Formula  System  Theory  Remark  Result
the aqueous cleavage of the Si-N bond of Si(OSiH3)2(NH2)-NHSiH3 (a cluster model of silicon oxynitride) by water  3 further explicit waters, in pure water, associative path  ωB97M-V/SMD//B3LYP-D4  this method missed its lab check; ωB97M-V's Si-N barriers are far below those from measured etch rates  Gibbs energy of activation at 25 °C taken as the largest increase from the reactants or any preceding minimum 86.8 kJ mol⁻¹; lg(k/s⁻¹) per bond from Eyring theory in pure H2O at 25 °C -2.4
breaking of the W-O bond in a cluster model of WO$_{3}$, WO$_{2}$(OH)-OWO$_{2}$OH, on reaction with HCl in the aqueous phase  3 further explicit waters, etchant at 1 mol/L, its parts already together, a path on which the metal first binds the new group  LC-ωPBE-D3(BJ)/SMD//B3LYP-D4  this method missed its lab check; rough, as its top isn't a saddle; the metal has fewer neighbors than in many solids, so may react far more easily than its film; the metal may hold too few waters; ωB97M-V's barriers on metals are below measured ones; forms with a further bridge, which can be much lower, were left out  Gibbs energy of activation at 25 °C taken as the largest increase from the reactants or any preceding minimum 54.0 kJ mol⁻¹; log10 k (Eyring, per bond, k in s⁻¹, 25 °C, 1 M preassociated etchant) 3.3
the aqueous cleavage of the Ge-Ge bond of Ge(GeH3)(SiH3)(OH)-GeH3 (a cluster model of SiGe) by F⁻  3 further explicit waters, etchant at 1 mol/L, direct path with no adduct  ωB97M-V/C-PCM//B3LYP-D4  this method missed its lab check; ωB97M-V's barriers for Ge and SiGe are far above those from measured etch rates  Gibbs energy of activation at 25 °C taken as the largest increase from the reactants or any preceding minimum 123.5 kJ mol⁻¹; base-10 logarithm of the per-bond Eyring rate in s⁻¹ at 25 °C and an etchant concentration of 1 mol L⁻¹ -8.8
aqueous oxidation of the Si-H bond of Si(OSiH3)(SiH3)(OH)-H (a cluster model of silicon with oxygen) by HO2⁻  3 further explicit waters, etchant at 1 mol/L, multistep oxidation  ωB97M-V/SMD//B3LYP-D4  this method missed its lab check; probably too high, as this functional overestimates saddles with a long O-O bond  Gibbs energy of activation at 25 °C taken as the largest increase from the reactants or any preceding minimum 59.2 kJ mol⁻¹; base-10 logarithm of the per-bond Eyring rate in s⁻¹ at 25 °C and an etchant concentration of 1 mol L⁻¹ 2.4; base-10 logarithm of the second-order rate constant per bond in L/(mol·s) from the Eyring equation at 25 °C and infinite dilution 5.3
breaking of the Al-O bond in a cluster model of Al$_{2}$O$_{3}$, Al(OH)F(H$_{2}$O)-OAl(OH)$_{2}$(H$_{2}$O), on reaction with HF in the aqueous phase  3 further explicit waters, etchant at 1 mol/L, a path on which the metal first binds the new group  ωB97M-V/C-PCM//B3LYP-D4  this method missed its lab check; the metal has fewer neighbors than in many solids, so may react far more easily than its film; the metal may hold too few waters; ωB97M-V's barriers on metals are below measured ones; forms with a further bridge, which can be much lower, were left out  Gibbs energy of activation at 25 °C taken as the largest increase from the reactants or any preceding minimum 57.7 kJ mol⁻¹; base-10 logarithm of the per-bond Eyring rate in s⁻¹ at 25 °C and an etchant concentration of 1 mol L⁻¹ 2.7
aqueous HO$_{2}$⁻ etch step that breaks the Si-O bond of the SiO$_{2}$ model cluster Si(OSiH$_{3}$)$_{2}$(OH)-OSiH$_{3}$ but not the etchant's O-O bond  3 further explicit waters, etchant at 1 mol/L, associative path  LC-ωPBE-D3(BJ)/SMD//B3LYP-D4  this method missed its lab check  Gibbs energy of activation at 25 °C taken as the largest increase from the reactants or any preceding minimum 71.0 kJ mol⁻¹; base-10 logarithm of the per-bond Eyring rate in s⁻¹ at 25 °C and an etchant concentration of 1 mol L⁻¹ 0.4
aqueous cleavage of the Si-O bond of Si(CH3)2-O in the ring Si(CH3)2O(SiH2O)2 (a cluster model of a low-k organosilicate) by HF  3 further explicit waters, etchant at 1 mol/L, associative path  ωB97M-V/SMD//B3LYP-D4  this method missed its lab check  Gibbs energy of activation at 25 °C taken as the largest increase from the reactants or any preceding minimum 91.1 kJ mol⁻¹; base-10 logarithm of the per-bond Eyring rate in s⁻¹ at 25 °C and an etchant concentration of 1 mol L⁻¹ -3.2; base-10 logarithm of the second-order rate constant per bond in L/(mol·s) from the Eyring equation at 25 °C and infinite dilution -3.2
splitting of the Nb–N bond of NbO(OH)2-NHNbO(OH)2 (a molecular model of the oxidised surface of niobium nitride) on reaction with H3PO4 in water  pathway other than the lowest located, new ligand first coordinates at the metal center, 3 additional waters treated explicitly, 1 molar etchant  r²SCAN-D4/SMD//B3LYP-D4  this method missed its lab check; the metal has fewer neighbors than in many solids, so may react far more easily than its film; the metal may hold too few waters; ωB97M-V's barriers on metals are below measured ones; forms with a further bridge, which can be much lower, were left out  Gibbs energy of activation at 25 °C taken as the largest increase from the reactants or any preceding minimum 36.6 kJ mol⁻¹
the aqueous cleavage of the Si-N bond of Si(NH2)(OH)2-NHSiH3 (a cluster model of silicon nitride) by OH⁻  3 further explicit waters, etchant at 1 mol/L, associative path  PBE0-D3(BJ)/SMD//B3LYP-D4  this method missed its lab check; probably overstates the barrier, as another protonated group would leave first; ωB97M-V's Si-N barriers are far below those from measured etch rates  Gibbs energy of activation at 25 °C taken as the largest increase from the reactants or any preceding minimum 50.5 kJ mol⁻¹; base-10 logarithm of the per-bond Eyring rate in s⁻¹ at 25 °C and an etchant concentration of 1 mol L⁻¹ 4.0
SiH$_{2}$F–GeH$_{3}$ + H2O (aqueous Si–Ge cleavage, SiGe cluster model)  3 further explicit waters, in pure water, associative path  PBE0-D3(BJ)/SMD//B3LYP-D4  this method missed its lab check; ωB97M-V's barriers for Ge and SiGe are far above those from measured etch rates  Gibbs energy of activation at 25 °C taken as the largest increase from the reactants or any preceding minimum 70.5 kJ mol⁻¹; lg(k/s⁻¹) per bond from Eyring theory in pure H2O at 25 °C 0.5
breaking of the Ge–H bond in GeF$_{3}$-H by aqueous HF$_{2}$⁻  3 further explicit waters, etchant at 1 mol/L, associative path  ωB97M-V/SMD//B3LYP-D4  this method missed its lab check; ωB97M-V's barriers for Ge and SiGe are far above those from measured etch rates  Gibbs energy of activation at 25 °C taken as the largest increase from the reactants or any preceding minimum 57.0 kJ mol⁻¹; base-10 logarithm of the per-bond Eyring rate in s⁻¹ at 25 °C and an etchant concentration of 1 mol L⁻¹ 2.8; base-10 logarithm of the second-order rate constant per bond in L/(mol·s) from the Eyring equation at 25 °C and infinite dilution 6.6
Ge(GeH$_{3}$)$_{3}$-GeH$_{3}$ + H$_{2}$O$_{2}$ reaction in water (Ge–Ge bond oxidation, Ge cluster model)  3 further explicit waters, etchant at 1 mol/L, one-step oxidation  r²SCAN-D4/SMD//B3LYP-D4  this method missed its lab check; B3LYP-D4 and ωB97M-V disagree, so the saddle may be misplaced; ωB97M-V's barriers for Ge and SiGe are far above those from measured etch rates  Gibbs energy of activation at 25 °C taken as the largest increase from the reactants or any preceding minimum 111.9 kJ mol⁻¹; base-10 logarithm of the per-bond Eyring rate in s⁻¹ at 25 °C and an etchant concentration of 1 mol L⁻¹ -6.8
oxidation of the Ge–H bond in the SiGe cluster model GeH(SiH$_{3}$)F–H by HO$_{2}$⁻ in water  3 further explicit waters, etchant at 1 mol/L, multistep oxidation  ωB97M-V/C-PCM//B3LYP-D4  this method missed its lab check; probably too high, as this functional overestimates saddles with a long O-O bond; ωB97M-V's barriers for Ge and SiGe are far above those from measured etch rates  Gibbs energy of activation at 25 °C taken as the largest increase from the reactants or any preceding minimum 122.7 kJ mol⁻¹; base-10 logarithm of the per-bond Eyring rate in s⁻¹ at 25 °C and an etchant concentration of 1 mol L⁻¹ -8.7
the aqueous cleavage of the Si-Si bond of SiH2(OH)-SiH2SiH3 (a cluster model of silicon) by OH⁻  3 further explicit waters, etchant at 1 mol/L, associative path  PBE0-D3(BJ)/SMD//B3LYP-D4  this method missed its lab check  Gibbs energy of activation at 25 °C taken as the largest increase from the reactants or any preceding minimum 52.7 kJ mol⁻¹; base-10 logarithm of the per-bond Eyring rate in s⁻¹ at 25 °C and an etchant concentration of 1 mol L⁻¹ 3.6
SiF$_{3}$–OSiF$_{3}$ + H2O (aqueous Si–O cleavage, SiO$_{2}$ cluster model)  3 further explicit waters, in pure water, an alternative to the lowest path found, associative path  r²SCAN-D4/SMD//B3LYP-D4  this method missed its lab check; rough, as a constrained structure stands in for a saddle  Gibbs energy of activation at 25 °C taken as the largest increase from the reactants or any preceding minimum 25.6 kJ mol⁻¹
GeH(GeH$_{3}$)$_{2}$–SiH$_{3}$ + H2O (aqueous Ge–Si cleavage, SiGe cluster model)  3 further explicit waters, in pure water, direct path with no adduct  PBE0-D3(BJ)/SMD//B3LYP-D4  this method missed its lab check; ωB97M-V's barriers for Ge and SiGe are far above those from measured etch rates  Gibbs energy of activation at 25 °C taken as the largest increase from the reactants or any preceding minimum 203.6 kJ mol⁻¹; lg(k/s⁻¹) per bond from Eyring theory in pure H2O at 25 °C -22.9
Si(OH)$_{3}$–NHCH$_{3}$ + H2O (aqueous Si–N cleavage, SiCN cluster model)  3 further explicit waters, in pure water, an alternative to the lowest path found, associative path  DLPNO-CCSD(T)/CBS//B3LYP-D4 plus ωB97M-V/SMD solvation  this method missed its lab check; ωB97M-V's Si-N barriers are far below those from measured etch rates  Gibbs energy of activation at 25 °C taken as the largest increase from the reactants or any preceding minimum 61.6 kJ mol⁻¹
solution-phase oxidation by HO$_{2}$⁻ of the Ge–Si linkage in Ge(SiH$_{3}$)$_{3}$–SiH$_{3}$ (a cluster mimicking SiGe, with water as solvent)  3 further explicit waters, etchant at 1 mol/L, multistep oxidation  LC-ωPBE-D3(BJ)/SMD//B3LYP-D4  this method missed its lab check; the vibrations don't confirm a saddle; a lower path may exist; ωB97M-V's barriers for Ge and SiGe are far above those from measured etch rates  Gibbs energy of activation at 25 °C taken as the largest increase from the reactants or any preceding minimum 69.1 kJ mol⁻¹; base-10 logarithm of the per-bond Eyring rate in s⁻¹ at 25 °C and an etchant concentration of 1 mol L⁻¹ 0.7
Si–Si bond oxidation in Si(SiH$_{3}$)$_{2}$(OH)-SiH$_{3}$ (Si cluster model) by aqueous HO$_{2}$⁻  4 further explicit waters, etchant at 1 mol/L, multistep oxidation  PBE0-D3(BJ)/SMD//B3LYP-D4  this method missed its lab check  Gibbs energy of activation at 25 °C taken as the largest increase from the reactants or any preceding minimum 44.3 kJ mol⁻¹; base-10 logarithm of the per-bond Eyring rate in s⁻¹ at 25 °C and an etchant concentration of 1 mol L⁻¹ 5.0
HF$_{2}$⁻-induced Si–O bond scission in Si(CH$_{3}$)(OH)$_{2}$–OSi(OH)$_{3}$ (low-k OSG cluster model) in aqueous solution  3 further explicit waters, etchant at 1 mol/L, an alternative to the lowest path found, associative path  r²SCAN-D4/SMD//B3LYP-D4  this method missed its lab check  Gibbs energy of activation at 25 °C taken as the largest increase from the reactants or any preceding minimum 64.8 kJ mol⁻¹
wet-etch step in which aqueous F⁻ breaks the Si-C bond of the SiC or SiCO model cluster SiF$_{3}$-CH$_{2}$SiH$_{3}$  3 further explicit waters, etchant at 1 mol/L, associative path  ωB97M-V/C-PCM//B3LYP-D4  this method missed its lab check  Gibbs energy of activation at 25 °C taken as the largest increase from the reactants or any preceding minimum 120.0 kJ mol⁻¹; base-10 logarithm of the per-bond Eyring rate in s⁻¹ at 25 °C and an etchant concentration of 1 mol L⁻¹ -8.2
aqueous cleavage of the Si-O bond of Si(OH)2(O⁻)-OSiH3 (a cluster model of SiO2 in an alkali) by OH⁻  3 further explicit waters, etchant at 1 mol/L, associative path  PBE0-D3(BJ)/SMD//B3LYP-D4  this method missed its lab check; continuum solvation is poor at so high a charge  Gibbs energy of activation at 25 °C taken as the largest increase from the reactants or any preceding minimum 61.1 kJ mol⁻¹; base-10 logarithm of the per-bond Eyring rate in s⁻¹ at 25 °C and an etchant concentration of 1 mol L⁻¹ 2.1
breaking of the Ge–H bond in GeH$_{3}$-H by aqueous OH⁻  3 further explicit waters, etchant at 1 mol/L, associative path  ωB97M-V/C-PCM//B3LYP-D4  this method missed its lab check; rough, as its top isn't a saddle; ωB97M-V's barriers for Ge and SiGe are far above those from measured etch rates  Gibbs energy of activation at 25 °C taken as the largest increase from the reactants or any preceding minimum 116.2 kJ mol⁻¹; base-10 logarithm of the per-bond Eyring rate in s⁻¹ at 25 °C and an etchant concentration of 1 mol L⁻¹ -7.6
breaking of the Ge-Si bond in a cluster model of SiGe, GeH(OH)$_{2}$-SiH$_{3}$, on reaction with HF in the aqueous phase  3 further explicit waters, etchant at 1 mol/L, an alternative to the lowest path found, associative path  LC-ωPBE-D3(BJ)/SMD//B3LYP-D4  this method missed its lab check; ωB97M-V's barriers for Ge and SiGe are far above those from measured etch rates  Gibbs energy of activation at 25 °C taken as the largest increase from the reactants or any preceding minimum 175.7 kJ mol⁻¹
breaking of the Si–O bond by aqueous HF in a SiF$_{3}$-OSi(NH$_{2}$)$_{3}$ cluster representing silicon oxynitride  3 further explicit waters, etchant at 1 mol/L, associative path  ωB97M-V/SMD//B3LYP-D4  this method missed its lab check  largest free energy barrier at 25 °C measured from the reactants or any preceding on- or off-pathway minimum 33.6 kJ mol⁻¹; base-10 logarithm of the per-bond Eyring rate in s⁻¹ at 25 °C and an etchant concentration of 1 mol L⁻¹ 6.9
the aqueous cleavage of the Si-O bond of Si(OH)F2-OSiH3 (a cluster model of SiO2) by OH⁻  3 further explicit waters, etchant at 1 mol/L, an alternative to the lowest path found, associative path  PBE0-D3(BJ)/SMD//B3LYP-D4  this method missed its lab check  Gibbs energy of activation at 25 °C taken as the largest increase from the reactants or any preceding minimum 57.9 kJ mol⁻¹
aqueous oxidation of the Si-B bond of SiH2(OH)-BH3⁻ (a cluster model of boron-doped silicon) by H2O2  3 further explicit waters, etchant at 1 mol/L, one-step oxidation  ωB97M-V/C-PCM//B3LYP-D4  this method missed its lab check; B3LYP-D4 and ωB97M-V disagree, so the saddle may be misplaced; probably too high, as this functional overestimates saddles with a long O-O bond  Gibbs energy of activation at 25 °C taken as the largest increase from the reactants or any preceding minimum 136.1 kJ mol⁻¹; base-10 logarithm of the per-bond Eyring rate in s⁻¹ at 25 °C and an etchant concentration of 1 mol L⁻¹ -11.0
the aqueous cleavage of the Si-O bond of Si(OSiH3)2(OH)-OSiH3 (a cluster model of SiO2) by HF with H3PO4  3 further explicit waters, etchant at 1 mol/L, its parts already together, associative path  ωB97M-V/SMD//B3LYP-D4  this method missed its lab check  Gibbs energy of activation at 25 °C taken as the largest increase from the reactants or any preceding minimum 61.4 kJ mol⁻¹; log10 k (Eyring, per bond, k in s⁻¹, 25 °C, 1 M preassociated etchant) 2.0
Si–Si bond cleavage in the silicon cluster model Si(OH)$_{3}$-SiH$_{3}$ by HF$_{2}$⁻ in the presence of NH$_{4}$⁺ in aqueous solution  3 further explicit waters, etchant at 1 mol/L, its parts already together, an alternative to the lowest path found, associative path  ωB97M-V/SMD//B3LYP-D4  this method missed its lab check  Gibbs energy of activation at 25 °C taken as the largest increase from the reactants or any preceding minimum 93.3 kJ mol⁻¹
NH$_{3}$-mediated water attack that cleaves the Si–C bond of SiF$_{3}$-CH$_{3}$ (a molecular model of a low-κ organosilicate) in aqueous solution  3 further explicit waters, etchant at 1 mol/L, an alternative to the lowest path found, associative path  ωB97M-V/C-PCM//B3LYP-D4  this method missed its lab check  Gibbs energy of activation at 25 °C taken as the largest increase from the reactants or any preceding minimum 142.7 kJ mol⁻¹
hydrolytic Si–N scission by liquid H2O in a Si(OH)$_{3}$-NH$_{2}$ cluster representing silicon nitride  no further explicit waters, etchant at 1 mol/L, associative path  DLPNO-CCSD(T)/CBS//B3LYP-D4 plus ωB97M-V/SMD solvation  this method missed its lab check; ωB97M-V's Si-N barriers are far below those from measured etch rates  Gibbs energy of activation at 25 °C taken as the largest increase from the reactants or any preceding minimum 98.0 kJ mol⁻¹; lg(k/s⁻¹) per bond from Eyring theory in pure H2O at 25 °C -4.4
splitting of Si(OH)$_{3}$–CH$_{3}$ (a cluster mimicking low-k organosilica) at the Si–C bond by HF under aqueous conditions  3 further explicit waters, etchant at 1 mol/L, an alternative to the lowest path found, associative path  ωB97M-V/C-PCM//B3LYP-D4  this method missed its lab check  Gibbs energy of activation at 25 °C taken as the largest increase from the reactants or any preceding minimum 176.2 kJ mol⁻¹